Simulation summary

Q: What does MACE-MPA-0 (machine-learned potential) give for trigonal Nb3Ca2SrO9 (P-3m1) (remark: doubtful: the cell and its end members may not have kept one structure)?
A: The ΔE_mix vs. Pm-3m SrNbO3 and Pm-3m CaNbO3 is -3.904 meV per atom.